Simulation summary

| Formula | Space group | System | Method | Displacement of surface copper atoms away from the middle of the slab [Å] |
|---|---|---|---|---|
| bismuth cuprate | I4cm | (100) slab, outermost layer half a plane of Cu, subsurface O | r2SCAN meta-GGA | -1.16 |